Computed values

Formula & Case & Method & Remark & Gibbs energy of the third transition state relative to the separated reactants (H transfer, 25 °C) [kJ/mol] \\
\hline
the aqueous cleavage of the Si-N bond of Si(NH2)2(OH)-NHSiH3 (a cluster model of silicon nitride) by HF with HCl & 3 further explicit waters, etchant at 1 mol/L, its parts already together, associative path & ωB97M-V/SMD//B3LYP-D4 & this method missed its lab check; in ωB97M-V/SMD it lies below a neighboring minimum, so is no barrier from that side & -78.2 \\